Task: estimate the transition-state theory on r²SCAN+rVV10 (no better than guessing on published processes) result for the initial uptake of bis(tert-butylimido)bis(dimethylamido)molybdenum after the inhibitor (dimethylamino)trimethylsilane (100 Pa; a full layer wherever it stays) on bare Mo(110) against amorphous Si₃N₄ having 4.3 NH₂ and 4.3 NH sites per nm² (precursor pressure of 10 Pa) (remark: this method missed its lab check on sticking probabilities; first steps on ideal surfaces, not a film's selectivity; one patch of a glass that a learned potential made; the slab has a lower form; this approach missed its lab check on selectivity; uptake on Mo(110) may be too low).
Answer: lg of the substrate-to-substrate uptake rate ratio, Mo(110) divided by Si₃N₄, T = 150 °C -7.2